Simulation summary

Interstitial Pd in wurtzite BeO (space group P63mc) was studied in DFT-r2SCAN, where its shortest Pd–Be separation, defect charge -4 equals 1.96 angstrom.
An ordered monolayer of the carboxylic acid C7H6O2 (R-COOH → RCOO* + ½ H2, R = phenyl) on bare (110) surface of NiAl was studied in BEEF-vdW on rev-vdW-DF2 geometries (remark: not checked against measurements; a small difference, which magnifies errors), where its incremental reaction energy per added molecule (3.46 → 4.33 nm⁻², negative if exothermic) equals -2.1 eV.
substitutional S solute at the (221)[1-10] Σ9 symmetric tilt grain boundary of fcc Cu (one S atom per 0.39 nm² of boundary, pulled along its normal at 0 K with the lateral lattice held, 80-site bicrystal 5.1 Å across at its narrowest with boundaries 12 Å apart, strain counted from the clean bicrystal's length, tension positive) was studied in DFT-PBEsol (remark: not fully relaxed), where its normal stress at 21% strain equals 8.4 GPa.
Within rev-vdW-DF2, the band of the O-H stretch of OH bonded to Hf and Si (one mode per cell) at the reacting site before the step O-Hf(OMe)3* + H2S → O-Hf(OMe)2(SH)* + MeOH (earlier: Hf(OMe)4 monomer binds at O-H and loses OMe as MeOH) on (101)-oriented alpha-cristobalite SiO2 with 4.9 Q3 Si-OH surface sites per nm² (1.6 nm² cell) is found to have a mean bond distance of the stretching bonds of 0.980 angstrom.
Within r2SCAN+rVV10 on rescaled rev-vdW-DF2 geometries, a layer of atomic H on the ferromagnetic Co(0001) surface (14.7 H atoms/nm²) (remark: the same calculation in rev-vdW-DF2 missed its lab check on pure metals) is found to have an integral adsorption energy per H atom relative to ½ H2(g), negative if exothermic of -0.51 eV.
a CuInP2S6-type monolayer of CuBiP2S6 in its polar form (the polar form is taken with its dipole pointing up, doped by two symmetric gates, carriers at 300 K, atoms held fixed, steps are vacuum above minus below, each extrapolated to the plane midway between the outermost atoms) was studied in PBEsol with spin-orbit coupling (remark: not checked against measurements), where its step in electrostatic potential with 10×10¹³ free holes per cm² equals 296.0 mV, its step in electrostatic potential with 3×10¹³ free holes per cm² equals 278.1 mV, its step in electrostatic potential with 1×10¹³ free holes per cm² equals 267.6 mV, its potential step at zero carrier density equals 262.6 mV, its electrostatic potential step at ne = 1×10¹³ cm⁻² equals 265.7 mV and its electrostatic potential step at ne = 3×10¹³ cm⁻² equals 271.8 mV.
CHCCHCHCCH adsorbed on Rh(100) was studied in rev-vdW-DF2 (remark: this method missed its lab check), where its ΔE_ads (negative for stable adsorption) equals -6.66 eV and its formation energy ΔEf with respect to gaseous CH4 and H2 equals 4.75 eV.
Within PBEsol on r2SCAN+rVV10 geometries, a freestanding (101)-oriented tetragonal HfO2 (P42/nmc) thin film with a thickness of 6 cation layers (indexed on a 3.6 × 3.6 × 5.2 Å cell, with 2 H2O taken up on each face, doped with 1 La for Hf and 1 interstitial H per 45 Å² cell, dopants in the second cation layer at the face with the lower vacuum level before doping) (remark: the same calculation in r2SCAN+rVV10 missed its lab check; the doped film is only metastable) is found to have an E_seg vs. slab center (negative favors segregation) of -0.031 eV per La.
An O atom (bonded to 4 In; 3.78 Å from the defect) at interstitial H (charge -1; as a hydroxyl; nearest metals In at 2.6 Å, In at 2.6 Å, In at 2.8 Å, In at 2.9 Å and Zn at 2.9 Å) in amorphous In-Ga-Zn-O (In:Ga:Zn = 10:1:1) was studied in DFT-r2SCAN (remark: such values missed their lab check; a learned potential made the glass; metals trap two of the electrons, and in HSE06 such forms are almost never as stable as charge +1; includes a lasting rearrangement of the glass), where its oxygen-17 quadrupolar coupling C_Q equals -2.01 MHz and its ηQ equals 0.85.
a ferroelectric o-phase (Pca21) HfO2 (111) layer between two grounded Ru (0001) contacts (6 cation planes thick, hcp Ru strained to fit the film, abrupt single-domain model, polarization counted from cubic fluorite, polarized from bottom to top, with one O vacancy just under cation plane 6 from the bottom (by its place in the cubic fluorite), on a site that is fourfold in the bulk, one per 45 Å², neutral cell) was studied in PBEsol with a finer k-mesh on r2SCAN+rVV10 geometries (remark: not checked against measurements; the vacancy moved to another sort of site, and these values are for that one), where its defect formation energy of the vacancy (chemical potential from O2 at 0 K, no correction applied) equals 3.96 eV.
Within ωB97X-D3(BJ), the gas-phase oxidative addition Ru(chd)(CO)2 + HBr → RuH(chd)Br(CO)2 (chd: 1,3-cyclohexadiene) (remark: the path may end in a higher isomer of the product) is found to have a ΔS_rxn at 298 K and 1 bar of -159.5 J/(mol K) and a vibrational zero-point term in ΔrH of 11.2 kJ/mol.
The phosphorus–carbon complex (P_Si–C_N) in sinoite (Si2N2O) (in its lowest form at each charge) was studied in DD-r2SCAN (remark: not checked against measurements), where its relaxation volume in charge state 0 equals -0.9 Å³, its slope of the defect formation energy versus biaxial strain in the (001) plane (tensile positive) for charge state 0 equals 36 meV/% and its strain derivative of the defect formation energy under uniaxial tension along [100], charge state 0 equals 29 meV/%.
a V_O centre in the near-interface region of the SiO2/4H-SiC(1-100) system (1.3 Å into the amorphous SiO2 from interface 1, at a site bonded to 2 Si) was studied in TASK (remark: one site in one model; one charge is only metastable; not converged with the cell's size; the same calculation in HSE06 missed its lab check), where its thermodynamic transition level ε(+1/0) relative to the 4H-SiC valence band maximum equals -1.68 eV.
Within DFT-HSE06, the yttrium–yttrium complex (Y_Hf–Y_Hf) in monoclinic HfO2 (space group P2_1/c, No. 14) (charge -1, spin 1/2, about C1 symmetry, nucleus: Hf with 7 O at 2.05 to 2.21 Å, 2.09 Å from the atom with the most spin) (remark: a lower, rearranged state exists; the isotropic part lacks core polarization) is found to have an isotropic hyperfine coupling constant of ¹⁷⁷Hf of -21.8 MHz and a ¹⁷⁷Hf dipolar HFC A_dip (A∥ = A_iso + 2A_dip) of -0.80 MHz.
Within DFT-r2SCAN, a Zn atom (bonded to 4 O; to 5 O without the defect; 2.71 Å from the defect) at an O vacancy (charge +2; the missing O was bonded to 2 Ga and 2 Zn; nearest metals Ga at 2.1 Å, Ga at 2.3 Å, Zn at 2.4 Å, Zn at 2.7 Å and Ga at 3.6 Å) in gallium zinc oxide (amorphous, 2 Ga per 1 Zn) (remark: not checked against measurements; a learned potential made the glass; without the cell's charged background, about 0.2 eV higher per unit of positive charge; with the core hole its sign may differ) is found to have an initial-state Zn 1s core-level binding energy shift relative to the Zn average in the defect-free film of 0.51 eV and an initial-state Zn 1s core-level shift (CLS) from the same atom's binding energy in the pristine structure of 0.31 eV.
Within HSE06 on r2SCAN geometries, an O atom (bonded to 3 In; 3.73 Å from the defect) at interstitial H (charge +1; as a hydroxyl; nearest metals In at 2.3 Å, In at 2.5 Å, In at 2.8 Å, In at 2.8 Å and In at 2.8 Å) in indium gallium oxide (amorphous, 2 In per 1 Ga) (remark: such values missed their lab check; a learned potential made the glass; the sign means little, as η is near 1) is found to have an oxygen-17 quadrupolar coupling C_Q of 4.71 MHz.